Computed values

crystal, symmetry, theory, "rise of the phonon-limited resistivity with temperature at 300 K in r2SCAN, with any correction for spin-orbit coupling [% per K]"
Th3C2Cl, "P63/mmc, No. 194", "Ziman's formula (on r²SCAN's electron-phonon coupling, with PBEsol's spin-orbit correction)", 0.385